Crystal  Symmetry  Theory  Shear modulus (Hill average) [GPa]  Young's modulus (Hill average) [GPa]  Elastic constant C11 [GPa]  Elastic constant C12 [GPa]  Elastic constant C13 [GPa]  Elastic constant C33 [GPa]
Cu2GaScO4  P-3m1  MACE-MPA-0 (machine-learned potential)  45.52  122.3  184.9  76.51  89.39  347.1
ordered Mg0.8Zn0.2O  R-3m, #166  rigid-ion Morse (force field)  103.0  257.8  312.4  104.8  100.0  317.4